DFT results

With GGA-PBEsol, we obtain for CuInSe₂ (P3m1) (+2% biaxial strain parallel to (0001)) a (0001) out-of-plane strain of -1.259 %.